According to DD-RSH-CAM, an Er_Ce center in ceria (CeO₂) [Fm3̄m] has a distance from the Er atom to its nearest neighbour, O (charge -1) of 2.39 Å and a displacement of the Er atom from the lattice site (charge -1) of 0.00 Å.